Compound	System	Method	Remark	log10 K_assoc at T = 25 °C
displacement of H2O from neutral [IrCl3(H2O)3] by Cl⁻ in water to give the [IrCl4(H2O)2]⁻ anion	-	PBE0-D3(BJ)/SMD//B3LYP-D4 with no outer waters	the same calculation in ωB97M-V/SMD missed its lab check; the method's mean absolute error on like measurements is 8.8 log units	8.8
displacement of one H2O from [Co(H2O)6]²⁺(aq) by H2PO2⁻(aq) to form [Co(H2PO2)(H2O)5]⁺(aq)	ligand, in any protonation state: hypophosphite	LC-ωPBE-D3(BJ)/SMD//B3LYP-D4 with no outer waters	the same calculation in ωB97M-V/SMD missed its lab check; the method's mean absolute error on like measurements is 8.8 log units	6.6
HS⁻ binding to [In(H2O)6]³⁺ in water (giving [In(HS)(H2O)5]²⁺ + H2O)	ligand, in any protonation state: sulfide	ωB97M-V/C-PCM//B3LYP-D4 with no outer waters	the same calculation in ωB97M-V/SMD missed its lab check	25.6
the aqueous equilibrium [In(NH3)3(H2O)3]³⁺ + NH3 ⇌ [In(NH3)4(H2O)2]³⁺ + H2O	-	PBE0-D3(BJ)/SMD//B3LYP-D4 with 12 explicit outer waters	the same calculation in ωB97M-V/SMD missed its lab check; the method's mean absolute error on like measurements is 2.2 log units	5.0